Formula  Symmetry  Functional  Magnetic moment [μB per atom]
Ca2Co2Rh2IrB4  Fmmm  r²SCAN  0.0
Ra2CuAmO6  I4/mmm  r²SCAN  0.0